Simulation summary

| compound | system | method | remark | relative stacking energy (reference: AbBcBbA BcCaCcB) [meV per unit cell] | interlayer distance between facing atomic planes [Å] | ΔV (top vacuum − bottom vacuum) [mV] |
|---|---|---|---|---|---|---|
| bilayer of MoSiGeN4 (N-Ge-N-Mo-N-Si-N from the bottom) on MoSi2N4 in AbBcBbA AbBcBbA stacking | stacking listed bottom to top, anions in uppercase, layers strained to a common in-plane lattice constant | rev-vdW-DF2 | not checked against measurements | 58.95 | 3.434 | 559.9 |